Formula  Symmetry  System  Theory  Remark  Ionization potential [eV]  measured
tetragonal CaYAsS(110) surface  No. 123  thickness t = 5.7 Å  PBEsol  -  4.16  -
β-TaNO  P21/c  (001) surface, 10.3 Å film  PBEsol  -  6.98  -
tetragonal Ga3AsSb2(100) surface  No. 119  thickness t = 8.4 Å  PBE+D3(BJ)  -  4.52  -
In2SeS  R3m  sheet, 1 layer  LDA  doubtful  6.37  -
monoclinic GeSiN2O(100) surface  No. 4  thickness t = 19.2 Å  LDA  -  7.09  -
InAlO3  C2/m  (100) surface, 6.3 Å film  PBEsol  -  6.78  -
rock-salt aluminium nitride(110) surface  -  thickness t = 21.5 Å  LAK  -  4.72  AlN (P63mc): ionisation energy = 9.5 eV (air-exposed epitaxial film, unchanged after sputter and anneal, synchrotron ARUPS)
orthorhombic In2Al3As5(100) surface  No. 44  thickness t = 4.1 Å  PBE0@PBE  -  6.19  -